{"formula": "c-CH(CH₃)CH₂CH₂CH₂CH₂/Ir(211)", "xc": "rev-vdW-DF2", "shortest H–Ir bond length between adsorbate and surface [Å]": 1.98, "d_max(C-C) within the adsorbate [Å]": 1.55, "longest C–H bond in the adsorbed species [Å]": 1.16}